r2SCAN meta-GGA run on a-InGaZnO4 obtained at a quenching rate of 270 K ps⁻¹, O atom (bonded to 3 In and 1 Ga; 3.33 Å from the defect) at an O vacancy (charge 0; the missing O was bonded to 1 In and 2 Ga; nearest metals Ga at 1.7 Å, In at 2.0 Å, Ga at 2.1 Å, Ga at 3.0 Å and Zn at 3.3 Å) (remark: not checked against measurements; a learned potential made the glass; with the core hole its sign may differ) finished: initial-state O 1s binding energy relative to the average for oxygen in the defect-free film = -0.15 eV, initial-state O 1s core-level binding energy shift relative to the same atom in the defect-free structure = -0.08 eV